Simulation summary

compound & symmetry & system & functional & energy relative to the unstrained cell [meV/atom] & mean in-plane stress, positive in tension [GPa] \\
\hline
In$_3$P$_2$As & #156 & -1.5% biaxial strain in the (0001) plane, other dimensions held & GFN1-xTB (tight binding) & 5.616 & -2.306 \\